InGa3AlAs5 (R3m) by rev-vdW-DF2 -> computed electronic band gap 0.00 eV
Cd₃MgSe₆Zn₂ (P1) by DD-RSH-CAM -> computed electronic band gap 2.58 eV
CuHfNbTa (F-43m), on the lattice of HfTaNbIr by WC -> computed electronic band gap 0.00 eV
AsCsH₂ (Amm2) by DD-RSH-CAM -> computed electronic band gap 3.25 eV
In2PSb (Cm) by rSCAN (remark: doubtful: the gap is so narrow that the bands may be crossed or inverted) -> computed electronic band gap 0.14 eV
Ge₂Si₃Sn₅ (Imm2) by rev-vdW-DF2 -> computed electronic band gap 0.00 eV
Ca₂GaIn₃Te₈ (Pm), +3.6% biaxial strain in the (010) plane by hybrid DFT (HSE06) -> computed electronic band gap 1.53 eV
AuGaLaMg (F-43m) by hybrid DFT (HSE06) -> computed electronic band gap 0.00 eV
MgSe (magnesium selenide) (R3m), +1% uniaxial strain along [1-100] by DFT (PBEsol) -> computed electronic band gap 2.48 eV [experimental value: unstrained MgSe (zincblende, F-43m): band gap 4.0 eV]
AuBr₃ClK₂ (Amm2) by DFT (PBEsol) -> computed electronic band gap 0.00 eV
HfIn₃N₄ (Pm-3m), +0.8% biaxial strain in the (110) plane by DFT (PBEsol) -> computed electronic band gap 0.00 eV
Na5BiF8 (C2/m), on the lattice of Ag5BiF8 by WC -> computed electronic band gap 4.54 eV
AlGa₂K₃O₆ (C2/m) by CAM-B3LYP -> computed electronic band gap 8.50 eV
Ta2Se3 (P21/m), +2.4% biaxial strain in the (100) plane, other dimensions held by hybrid DFT (HSE06) -> computed electronic band gap 0.00 eV
CdCuGaTe₃ (Cm) by TPSSh -> computed electronic band gap 0.77 eV
AlGa₂NP₂ (Imm2), at 4 GPa by r²SCANh -> computed electronic band gap 1.31 eV